DFT results

an O vacancy with added NH near the interface of amorphous HfO2 on amorphous In2O3, 1.3 Å into the amorphous In2O3 from interface 1
functional: HISS
remark: one site in one model; a nearby site is lower; a lower state of another sort isn't counted; a lower structure may be missing; not checked against measurements
binding energy (positive if bound) relative to a free NH radical (Fermi level at the CBM of amorphous In2O3): 2.71 eV

V_O–NH complex near the a-SiO₂/a-InGaZnO₄ interface (model 2), 0.5 Å into the amorphous InGaZnO4 from interface 2
functional: HISS
remark: one site in one model; the defect moves or rebonds away from this site; a lower structure may be missing; not checked against measurements
binding energy (positive if bound) relative to a free NH radical (Fermi level at mid-gap of amorphous InGaZnO4): 2.11 eV
binding energy (positive if bound) relative to a free NH radical (Fermi level at the CBM of amorphous InGaZnO4): 5.66 eV